Computed values

N on O's site in amorphous In2O3, at an O site originally bonded to In at 2.07 Å, In at 2.08 Å, In at 2.14 Å, Fermi level at the conduction band minimum, against ½N2 and ½O2 | HISS (remark: a learned potential made the glass; not checked against measurements, and a related check on crystals missed; one site in one model) | E_f (q = +1) 5.79 eV | E_f (q = -1) 4.43 eV
H at an interstitial site in amorphous In-Ga-Zn oxide (In:Ga:Zn = 3:2:1 at. ratio), mean over sites, Fermi level at the conduction band minimum, against ½H2 | HSE06 (remark: a learned potential made the glass; not checked against measurements; some of its traps are shallow in r2SCAN, and may ionise in a larger cell) | E_f (q = -1) 0.75 eV